Computed values

HSE06 on r²SCAN geometries gives an O atom (bonded to 2 In and 1 Ga; 3.18 Å from the defect) at interstitial H (charge +1; as a hydroxyl; nearest metals Ga at 2.4 Å, Ga at 2.5 Å, In at 2.7 Å, Ga at 2.8 Å and In at 3.5 Å) in amorphous InGaZnO4 of low density (5.53 g/cm³) (remark: such values missed their lab check; a learned potential made the glass) a ¹⁷O NMR quadrupolar coupling parameter C_Q of 4.41 MHz.